According to DFT-r2SCAN, hexagonal Dy(OH)3 in P63/m has a minimum O–H interatomic distance of 0.96 Å and a minimum Dy–O interatomic distance of 2.40 Å.

According to r²SCAN+SOC, electrons in CuPtRhS4 in Imma (remark: The undoped crystal's own electrons and holes change the coefficient by 10 μV/K or more up to 10¹⁸ per cm³ at 600 K and up to 10¹⁹ at 900 K, and the second set's often at heavier doping and lower temperature too. Those values hang on the gap, and on giving electrons and holes the same relaxation time. r2SCAN usually makes a gap too narrow. HSE06 gives these bands a gap of 1.32 eV) has a maximum S²σ/τ at 300 K of 14 ×10¹⁰ W/(m K² s), a maximum S²σ/τ at 600 K of 43 ×10¹⁰ W/(m K² s) and a maximum S²σ/τ at 900 K of 72 ×10¹⁰ W/(m K² s).

According to r²SCAN+U, FeAlTiO5 in Cmc21, no. 36 (for T = 300 K) has a lattice contribution to the thermal conductivity parallel to a of 9.8 W/mK, a lattice contribution to the b-axis thermal conductivity of 9.6 W/mK and a c-axis lattice thermal conductivity of 12 W/mK.

At the r²SCAN+SOC level, CB electrons in InSiS3 in C2/m, no. 12 shows a thermoelectric power (TEP) at 600 K with doping of 1e+18 per cubic centimetre of -613 uV/K, a thermoelectric power (TEP) at 600 K with doping of 1e+19 per cubic centimetre of -416 uV/K, a thermoelectric power (TEP) at 600 K with doping of 1e+20 per cubic centimetre of -230 uV/K and a thermoelectric power (TEP) at 600 K with doping of 1e+21 per cubic centimetre of -112 uV/K.

According to DFT-r2SCAN, CuInAl4S8 in R3m, no. 160 (for T = 300 K) has a lattice contribution to the thermal conductivity parallel to a of 4.5 W/mK, a lattice contribution to the b-axis thermal conductivity of 4.5 W/mK and a c-axis lattice thermal conductivity of 5.4 W/mK.

At the r²SCAN and r²SCAN+rVV10 level, C16H12Ag2N8 in P-1, no. 2 shows a low-frequency dielectric constant of 3.9.

At the r²SCAN+rVV10 level, Ba2ZnSbN in P21/m shows an rms vibrational amplitude of barium along a single axis at T = 298 K of 0.103 Å, an rms vibrational amplitude of zinc along a single axis at T = 298 K of 0.103 Å, an rms vibrational amplitude of antimony along a single axis at T = 298 K of 0.100 Å and an rms vibrational amplitude of nitrogen along a single axis at T = 298 K of 0.117 Å.

At the HSE06+SOC level, free holes in CaZn(SO4)2 in C2/m, no. 12 shows a maximum S²σ/τ at 300 K of 12 ×10¹⁰ W/(m K² s), a maximum S²σ/τ at 600 K of 29 ×10¹⁰ W/(m K² s) and a maximum S²σ/τ at 900 K of 36 ×10¹⁰ W/(m K² s).

According to DFT-r2SCAN, Y4Mg3In in R-3m has an ωp (E ∥ a) of 2.8 eV and a ħω_p,c of 2.8 eV.

Experiment gives As2Se3 (P21/c) a refractive index of 2.966 (monoclinic, single crystal, at 632 nm, principal index n2, smaller of two listed). Experiment gives As2Se3 (phase not stated) an electronic permittivity of 10.5 (along a, 300 K). According to r²SCAN and r²SCAN+rVV10, monoclinic As2Se3 in P21/c, no. 14 has an ion-clamped dielectric constant of 9.06, a lattice contribution to the permittivity ε_latt of 2.40, a real part of the refractive index of 3.01, a n_max − n_min of 0.717, a reflectance R (hν < Eg) of 0.251 and a clamped-ion polarisability of 22.8 Å³ per formula unit.

According to HSE06+SOC, free holes in Zn2GeS4 in I-42m, no. 121 has a thermoelectric power (TEP) at 600 K with doping of 1e+18 per cubic centimetre of 753 uV/K, a thermoelectric power (TEP) at 600 K with doping of 1e+19 per cubic centimetre of 555 uV/K, a thermoelectric power (TEP) at 600 K with doping of 1e+20 per cubic centimetre of 359 uV/K and a thermoelectric power (TEP) at 600 K with doping of 1e+21 per cubic centimetre of 179 uV/K.

According to r²SCAN+U, orthorhombic LuFeO3 in Pnma (at 600 K) has a median mean free path (MFP) of heat-conducting phonons of 19 nm, a median velocity of the phonons responsible for heat conduction of 2.9 km/s and a median phonon lifetime (heat-carrying modes) of 4.9 ps.

At the DFT-r2SCAN level, Rb4Mg3H10 in Cmce, no. 64 (for T = 300 K) shows a 3rd-order/2nd-order force ratio in percent for thermal displacements with classical statistics of 21, a % of heat-carrying phonon scattering from 4ph processes of 15 and a percent of lattice heat conduction due to interband phonon tunneling of 14.

At the DFT-r2SCAN level, BaNi2Ge in Pmmn, no. 59 shows a ħω_p of 3.5 eV, a vF,rms of 0.48 ×10⁶ m/s, a spin-summed density of states at the Fermi energy of 0.42 per eV per atom, a total e–ph coupling constant of 0.22, an electron-phonon coupling parameter for transport of 0.21 and a phonon energy at 50% of the integrated transport EPC strength λtr of 14 meV.

According to DFT-r2SCAN, Gd2S3 in Pnma (at 600 K) has a lattice contribution to the thermal conductivity parallel to a of 1.1 W/mK, a lattice contribution to the b-axis thermal conductivity of 1.9 W/mK and a c-axis lattice thermal conductivity of 0.97 W/mK.

According to DFT-r2SCAN, Ti2Ge in P-62m, no. 189 has a ħω_p of 2.7 eV, a vF,rms of 0.29 ×10⁶ m/s, a spin-summed density of states at the Fermi energy of 0.52 per eV per atom, a total e–ph coupling constant of 0.23, an electron-phonon coupling parameter for transport of 0.23 and a phonon energy at 50% of the integrated transport EPC strength λtr of 27 meV.